[r²SCAN] SrAu11Zn in C2/m: ΔEf = -0.26 eV per atom
[r²SCAN] Y8SiP3Se4 in R-3m, rhombohedral: worst-axis ρ0λ = 25.5 ×10⁻¹⁶ Ω m²
[r²SCAN] CrMnFe2 in F-43m, cubic: total magnetic moment per atom = 1.24 μB/atom
[r2SCAN+rVV10] C16H18Cu3N2O18P4 in P-1: average Bader volume per N atom = 13.3 Å³, average Bader volume per H atom = 4.3 Å³, average Bader volume per Cu atom = 11.8 Å³, average Bader volume per C atom = 9.2 Å³, average Bader volume per P atom = 3.5 Å³, average Bader volume per O atom = 16.0 Å³